PET-MAD-S 1.6 (machine-learned potential) gives Ga4In3P6As [Cm] (under biaxial strain of -0.75% in the (100) plane) a V/N of 22.6 A^3/atom.